Simulation summary

When BaCO3 (space group P63mc) (gap: HSE06) is calculated with the Bethe-Salpeter equation (on r2SCAN's bands, from HSE06's gap), the E<sub>opt</sub> (lowest bright exciton, band gap from HSE06) is 5.78 eV.
When SrTiCl6 (space group P1) (gap: HSE06) is calculated with the Bethe-Salpeter equation (on r2SCAN's bands, from HSE06's gap), the E<sub>opt</sub> (lowest bright exciton, band gap from HSE06) is 2.21 eV.
We ran the Bethe-Salpeter equation (on r2SCAN's bands, from HSE06's gap) on Rb3TaSe4 (space group Pnma) (gap: HSE06) and found that its E<sub>opt</sub> (lowest bright exciton, band gap from HSE06) is 2.33 eV.
When CsZnCl3 (space group Amm2) (gap: HSE06) is calculated with the Bethe-Salpeter equation (on r2SCAN's bands, from HSE06's gap), the E<sub>opt</sub> (lowest bright exciton, band gap from HSE06) is 4.44 eV.